Simulation summary

* gold (Au) (space group #225), freestanding 1.19-nm-thick (111)-oriented thin film, slab of 5 atomic layers, ordered Cl adlayer (6.8 atoms/nm²) on the top surface: RPBE on rescaled r²SCAN geometries (remark: not checked against measurements; the adsorbed atoms are so close that they probably repel and overlap) adsorption energy per Cl atom (against ½ Cl2, negative if bound, without zero-point energy) -0.25 eV